Computed values

With r²SCAN+rVV10, we obtain for the (101) face of Ag2InAlTe4 (silver indium aluminum telluride) [I-4] (outermost layer Ag, subsurface Te and Ag, from the bulk band edges) an ionization energy of 5.26 eV.